1. α-cristobalite SiO2(101) with 4.9 single silanols per nm², band of the antisymmetric C-H stretch of CH3 bonded to Si (6 modes per cell) at the reacting site before the step O-SiMe3* + BCl3 → O-BCl2* + SiMe3Cl (earlier: SiMe3(NMe2) binds at O-H and loses NMe2 as HNMe2), 1.6 nm² cell: rev-vdW-DF2 (remark: not checked against measurements) infrared intensity (per cell, field normal to the surface) 14 km/mol
2. SiMe3Cl adsorbed on TiN(111), with a full layer of F in the places of the next N, coverage 1.08 per nm², intact: rev-vdW-DF2 (remark: not checked against measurements; an idealized termination; at best metastable, as a reacted form is lower in r2SCAN+rVV10) adsorption energy (negative if bound) -0.30 eV
3. gas-phase ligand exchange between RuCl₄ and Al(C₂H₅)₃ to form Ru(C₂H₅)Cl₃ and Al(C₂H₅)₂Cl: r2SCAN-D4//ωB97X-D3(BJ) (ωB97X-V for some structures) (remark: not checked against measurements; a ground state's spin is unsure; part of the path wasn't followed, so the barrier may be higher) transition-state enthalpy at 298 K (relative to the separated reactants, singlet path) -38.3 kJ/mol
4. CH₃C(O)₂CHC(CH₃)O* dissociation to acac* and O* on Ir(100), acac: acetylacetonate: RPBE//rev-vdW-DF2 activation barrier from the adsorbed reactant 0.10 eV
5. polar orthorhombic (Pca21) ZrO2 with uncompensated vacancies on 1.56% of the O sites, clamped to the polar phase's (111) plane at +2% biaxial strain, in its own lowest orientation, Zr32O63 cell: HSE06 on r2SCAN+rVV10 geometries (remark: not checked against measurements) energy relative to the polar Pca21 film 0.0 meV per formula unit
6. rutile germanium(IV) oxide (space group P4₂/mnm), vanadium in an interstitial position, most stable configuration on the diffusion path: r2SCAN (remark: the supercell may bias an open shell's anisotropy; not checked against measurements) lowest principal value of the elastic dipole (positive if it expands the crystal) (charge +3, Fermi level at the valence band top) 14.2 eV, middle principal value of the elastic dipole (positive if it expands the crystal) (charge +3, Fermi level at the valence band top) 26.2 eV, highest principal value of the elastic dipole (positive if it expands the crystal) (charge +3, Fermi level at the valence band top) 41.5 eV
7. amorphous gallium zinc oxide with an atomic Ga:Zn ratio of 5:1, O atom (neighbours Ga at 1.81 Å (which has 4 O), Ga at 1.83 Å (5 O), Zn at 2.12 Å (5 O); 2.91 Å from the defect) at an O vacancy holding one H (charge +1; as H on metal; the missing O was bonded to 3 Ga; nearest metals Ga at 1.7 Å, Ga at 2.7 Å, Ga at 2.8 Å, Ga at 3.1 Å and Ga at 3.4 Å): r2SCAN (remark: not checked against measurements; a learned potential made the glass; without the cell's charged background, about 0.2 eV higher per unit of positive charge; with the core hole its sign may differ) initial-state O 1s binding-energy shift (relative to its element's mean in the defect-free film) -0.45 eV, initial-state O 1s binding-energy shift (relative to the same atom without the defect) -0.36 eV
8. vanadium disilicide (space group P6₂22), V_Si–He complex: r2SCAN (remark: not checked against measurements) log10 of the vacancies per host atom needed to trap half of the He (100 °C) -44.2, log10 of the vacancies per host atom needed to trap half of the He (400 °C) -24.6, log10 of the vacancies per host atom needed to trap half of the He (800 °C) -15.4
9. non-crystalline GeSe, reaction Ge-Ge + H2 → Ge-H + H-Ge of one molecule with one Ge-Ge bond, at one 2.5 Å bond picked for a low product, with the attacked Ge bonded to 3 Se and 1 Ge, and the leaving Ge to 4 Ge at angles of 82°, 107° and 112° to the bond: rev-vdW-DF2 on r2SCAN+rVV10 geometries (remark: barely checked against measurements; a learned potential made the glass; probably about 0.2 eV too low, to judge by coupled cluster on molecules) transition-state energy (relative to the free gas and the empty glass) 1.81 eV, activation barrier (from the molecule's lowest state beside the bond) 1.41 eV
10. the gas-phase protolysis RuCl4 + HCOOH → Ru(HCOO)Cl3 + HCl: CCSD(T)//ωB97X-D3(BJ) (remark: the same calculation in ωB97M-V missed its lab check on activation energies; a ground state's spin is unsure; its basis overbinds saddles with such heavy atoms, so the barrier is probably too low) activation enthalpy at 298 K (from separated reactants, singlet path) 37.9 kJ/mol
11. interstitial Ru in amorphous Y₂O₃, charge state 0, averaged over the lowest-energy site in each cell: r2SCAN (remark: a learned potential made the glass) Bader charge of Ru 0.08 e, net spin moment 0.0 μB
12. Si(001) with an overlayer of Si₄O₅N₂, added O atom (bonded to 2 Si at 1.58 to 1.78 Å with an angle of 127°; 3.3 Å into the amorphous Si4O5N2 from the interface) at a Si dangling bond (backed by two N and one O) with added O (charge -1; 2.7 Å into the amorphous Si4O5N2 from the interface) in a stack: r2SCAN ΔSCF on HSE06 geometries (remark: atoms' shifts narrowly missed their lab check; one small model of the interface) core-level O 1s binding-energy shift (relative to the mean line inside the amorphous Si4O5N2 without the defect) -2.31 eV